Relaxed structures from a DFT study of Ga on Si's site next to interstitial Co in Si (Fd-3m)

They can include metastable forms, forms that only their symmetry keeps from distorting, and reference structures, such as a clean host or a free molecule. Many lattices were held, and may come from another functional. Learned potentials proposed many of the starting structures, and made any amorphous part.

A supercell with the defect (1 Co, 1 Ga and 215 Si atoms, net moment 2 μB), relaxed in HSE06:
217
Lattice="16.3327 0 0 0 0 16.3327 0 -16.3327 0" pbc="T T T"
Si 0.678 -15.649 0.679
Si 6.127 -15.647 0.683
Si 11.567 -15.649 0.682
Si 3.402 -12.927 0.681
Si 8.845 -12.928 0.682
Si 14.29 -12.926 0.681
Si 0.683 -10.213 0.685
Si 6.124 -10.207 0.68
Si 11.564 -10.21 0.683
Si 3.406 -7.489 0.678
Si 8.845 -7.484 0.682
Si 14.245 -7.506 0.727
Si 0.683 -4.767 0.685
Si 6.131 -4.766 0.685
Si 11.566 -4.761 0.679
Si 3.422 -1.996 0.725
Si 8.844 -2.039 0.681
Si 14.287 -2.037 0.685
Si 4.764 -14.288 2.043
Si 10.206 -14.289 2.042
Si 15.648 -14.289 2.041
Si 2.04 -11.571 2.047
Si 7.485 -11.568 2.042
Si 12.928 -11.568 2.043
Si 4.764 -8.847 2.043
Si 10.205 -8.846 2.043
Si 2.049 -6.131 2.038
Si 7.489 -6.122 2.047
Si 4.77 -3.405 2.049
Si 10.206 -3.398 2.042
Si 15.649 -3.399 2.037
Si 7.485 -0.678 2.043
Si 12.926 -0.676 2.045
Si 15.655 -8.853 2.05
Si 12.908 -6.117 2.064
Si 2.034 -0.659 2.063
Si 8.846 -15.65 3.404
Si 14.29 -15.65 3.404
Si 3.404 -15.64 3.414
Si 0.679 -12.93 3.405
Si 6.125 -12.928 3.403
Si 11.568 -12.929 3.404
Si 3.402 -10.207 3.404
Si 8.845 -10.208 3.403
Si 14.288 -10.21 3.407
Si 0.68 -7.482 3.404
Si 6.125 -7.485 3.404
Si 11.557 -7.487 3.415
Si 3.4 -4.763 3.403
Si 8.848 -4.761 3.406
Si 14.292 -4.761 3.406
Si 0.678 -2.042 3.406
Si 6.126 -2.038 3.406
Si 11.568 -2.04 3.404
Si 2.04 -14.286 4.768
Si 7.485 -14.29 4.764
Si 12.929 -14.289 4.765
Si 4.764 -11.568 4.764
Si 10.207 -11.568 4.764
Si 15.65 -11.568 4.767
Si 2.042 -8.845 4.764
Si 7.485 -8.846 4.764
Si 12.929 -8.846 4.767
Si 4.762 -6.124 4.764
Si 10.204 -6.122 4.768
Si 15.652 -6.123 4.766
Si 2.04 -3.402 4.766
Si 7.485 -3.4 4.766
Si 12.931 -3.398 4.766
Si 4.763 -0.679 4.767
Si 10.207 -0.678 4.764
Si 15.649 -0.68 4.765
Si 6.125 -15.65 6.126
Si 11.568 -15.651 6.125
Si 0.679 -15.648 6.123
Si 3.403 -12.93 6.123
Si 8.846 -12.928 6.125
Si 14.29 -12.929 6.126
Si 0.68 -10.206 6.125
Si 6.125 -10.207 6.123
Si 11.568 -10.207 6.126
Si 3.402 -7.485 6.126
Si 8.849 -7.486 6.122
Si 14.29 -7.483 6.126
Si 0.68 -4.762 6.127
Si 6.123 -4.762 6.125
Si 11.566 -4.761 6.123
Si 3.401 -2.04 6.126
Si 8.846 -2.039 6.126
Si 14.29 -2.039 6.128
Si 4.763 -14.29 7.486
Si 10.207 -14.29 7.486
Si 15.651 -14.288 7.486
Si 2.041 -11.576 7.478
Si 7.485 -11.567 7.485
Si 12.93 -11.567 7.487
Si 4.766 -8.848 7.483
Si 10.208 -8.845 7.486
Si 15.654 -8.842 7.49
Si 2.041 -6.123 7.488
Si 7.495 -6.123 7.477
Si 12.924 -6.122 7.482
Si 4.759 -3.404 7.49
Si 10.205 -3.401 7.486
Si 15.651 -3.4 7.487
Si 2.04 -0.673 7.482
Si 7.484 -0.68 7.487
Si 12.928 -0.678 7.487
Si 8.845 -15.651 8.847
Si 3.402 -15.65 8.847
Si 14.289 -15.647 8.845
Si 0.679 -12.928 8.848
Si 6.125 -12.93 8.846
Si 11.569 -12.928 8.847
Si 3.403 -10.222 8.831
Si 8.848 -10.207 8.846
Si 14.292 -10.206 8.848
Si 6.141 -7.485 8.83
Si 11.568 -7.484 8.847
Si 8.846 -4.761 8.848
Si 14.286 -4.766 8.841
Si 0.684 -2.035 8.84
Si 6.124 -2.042 8.848
Si 11.564 -2.038 8.845
Si 0.682 -7.481 8.854
Si 3.399 -4.765 8.854
Si 2.042 -14.289 10.209
Si 7.485 -14.29 10.208
Si 12.93 -14.287 10.208
Si 4.765 -11.571 10.206
Si 10.208 -11.567 10.208
Si 15.654 -11.565 10.212
Si 2.05 -8.867 10.187
Si 7.489 -8.847 10.206
Si 12.929 -8.846 10.208
Si 4.785 -6.132 10.187
Si 10.207 -6.124 10.209
Si 15.642 -6.117 10.208
Si 2.034 -3.392 10.207
Si 7.482 -3.404 10.212
Si 12.922 -3.405 10.201
Si 4.764 -0.678 10.207
Si 10.205 -0.68 10.208
Si 15.655 -0.671 10.201
Si 3.468 -7.55 11.505
Si 0.65 -4.732 11.546
Si 6.125 -15.651 11.57
Si 0.68 -15.65 11.571
Si 11.557 -15.64 11.566
Si 3.402 -12.927 11.569
Si 8.85 -12.932 11.568
Si 14.29 -12.927 11.57
Si 0.681 -10.2 11.572
Si 6.141 -10.223 11.568
Si 11.569 -10.207 11.57
Si 8.845 -7.484 11.569
Si 14.294 -7.489 11.566
Si 6.118 -4.764 11.572
Si 11.568 -4.762 11.572
Si 3.407 -2.044 11.565
Si 8.845 -2.04 11.57
Si 14.246 -1.996 11.55
Si 4.762 -14.289 12.929
Si 10.204 -14.286 12.932
Si 15.653 -14.288 12.931
Si 2.041 -11.565 12.93
Si 7.495 -11.577 12.93
Si 12.925 -11.572 12.932
Si 4.785 -8.867 12.922
Si 10.207 -8.845 12.929
Si 15.642 -8.847 12.939
Ga 2.113 -6.192 12.859
Si 7.483 -6.123 12.93
Si 12.934 -6.131 12.923
Si 4.766 -3.391 12.938
Si 10.206 -3.402 12.931
Si 15.609 -3.359 12.875
Si 2.049 -0.683 12.922
Si 7.491 -0.673 12.931
Si 12.908 -0.657 12.937
Si 3.401 -15.65 14.291
Si 8.848 -15.648 14.293
Si 14.292 -15.648 14.293
Si 0.68 -12.926 14.291
Si 6.123 -12.929 14.292
Si 11.567 -12.93 14.293
Si 3.399 -10.2 14.29
Si 8.847 -10.206 14.292
Si 14.286 -10.213 14.288
Si 0.651 -7.507 14.32
Si 6.118 -7.481 14.29
Si 11.568 -7.483 14.291
Co 0.705 -4.793 14.266
Si 8.844 -4.762 14.291
Si 14.287 -4.767 14.289
Si 3.427 -4.732 14.322
Si 0.684 -2.037 14.287
Si 6.132 -2.034 14.287
Si 11.566 -2.042 14.293
Si 12.921 -8.854 15.65
Si 4.771 -0.671 15.649
Si 2.041 -14.288 15.651
Si 7.486 -14.288 15.653
Si 12.93 -14.289 15.655
Si 4.76 -11.564 15.65
Si 10.206 -11.569 15.653
Si 15.65 -11.566 15.653
Si 2.033 -8.846 15.662
Si 7.482 -8.842 15.651
Si 15.607 -6.18 15.697
Si 4.764 -6.116 15.663
Si 10.206 -6.123 15.651
Si 2.095 -3.359 15.695
Si 7.484 -3.4 15.653
Si 12.936 -3.398 15.655
Si 10.206 -0.679 15.655
Si 15.648 -0.686 15.655
